Computed values

Formula, Symmetry, Functional, Result
orthorhombic ordered Mg₀.₅Zn₀.₅I₂, Pnma, r2SCAN+rVV10, ρ_calc 4.60 g/cc; energy above the convex hull of competing phases 38 meV atom⁻¹; cohesive energy (E_coh) 2.44 eV per atom
rhombohedral Sc₂TeSe₂, R3̄m, DD-RSH-CAM with spin-orbit coupling, "calculated smallest vertical gap relative to the band gap Eg, both from DD-RSH-CAM 0.92 eV"
Mo2Sb2O11, R32, DD-r2SCANH with spin-orbit coupling, calculated band gap 5.89 eV
(0 0 1) tetragonal Hf₄TaN₄H surface, I4/m, GGA-PBEsol, electron work function 2.98 eV